DFT results

Within DFT (PBEsol), BaAgGa3 [I4mm] is found to have a density of electronic states g(E) within roughly 0.2 eV on either side of the Fermi level of 0.421 states/eV per atom.
Within DFT (r2SCAN), trigonal Co₃Ni₂Cu [P3m1] is found to have a density of electronic states g(E) within roughly 0.2 eV on either side of the Fermi level of 0.820 states/eV per atom, a spin polarization P close to the Fermi level of -66.72 % and a largest on-site spin moment of 1.909 μB.
ReCl6 [P-31m] (-1% biaxial strain in the (0001) plane) was studied in r2SCAN+rVV10, where its density of electronic states g(E) within roughly 0.2 eV on either side of the Fermi level equals 0.477 states/eV per atom, its spin polarization P close to the Fermi level equals 99.64 %, its largest on-site spin moment equals 0.935 μB, its strain energy per atom equals 1.066 meV per atom and its average in-plane normal stress (+ tensile, − compressive) equals -0.521 GPa.
monoclinic CoCr₂Se₄ [C2/m] was studied in DFT (LDA) (remark: doubtful), where its density of electronic states g(E) within roughly 0.2 eV on either side of the Fermi level equals 0.806 states/eV per atom, its spin polarization P close to the Fermi level equals 26.16 % and its largest on-site spin moment equals 2.459 μB.
Within WC, orthorhombic Zr₆AlCrO₂ [Amm2] (at 8 gigapascals) is found to have a density of electronic states g(E) within roughly 0.2 eV on either side of the Fermi level of 0.693 states/eV per atom.
tetragonal HfMgTi₂P₂ [I4mm] was studied in DFT (r2SCAN) (remark: doubtful: the average over energy may be far from the value at the Fermi level itself, and can even change the other way), where its density of electronic states g(E) within roughly 0.2 eV on either side of the Fermi level equals 0.841 states/eV per atom.
Within WC, orthorhombic TiMoAs₂ [Pmc2₁] (under uniaxial strain of +1% in the [001] direction) is found to have a density of electronic states g(E) within roughly 0.2 eV on either side of the Fermi level of 0.464 states/eV per atom.
tetragonal Hf₂Ru [I4/mmm] was studied in AM05, where its density of electronic states g(E) within roughly 0.2 eV on either side of the Fermi level equals 1.056 states/eV per atom and its mean Fermi speed equals 3.183 10⁵ m/s.